| formula | space group | case | functional | remark | electron effective mass [m0] |
|---|---|---|---|---|---|
| C2 Cl1 Sc3 | No. 164 | - | r²SCAN | - | 0.47 |
| Co1 H4 Li1 O4 | No. 2 | - | r2SCAN+rVV10 | - | 1.11 |
| lithium gallate (LiGaO2) | No. 92 | - | mBJ | - | 0.52 |
| perovskite potassium zinc fluoride | No. 221 | ε = -2.25% along [001], all other strain components zero | PBE | - | 0.45 |
| lithium orthotantalate (Li3TaO4) | No. 31 | ε = +1% along [001], all other strain components zero | PBEsol | - | 0.67 |
| ordered Ga0.75Al0.25P | No. 8 | - | MS2 | doubtful | 0.24 |
| Ba1 Hf2 O6 Sr1 | No. 123 | -1% axial strain in the [110] direction | r²SCAN | - | 0.48 |
| Mo4S5Se3 | P3m1 | - | GFN1-xTB (tight binding) | doubtful: it relaxed to a cell whose proportions differ from the given one's by over 8% | 0.93 |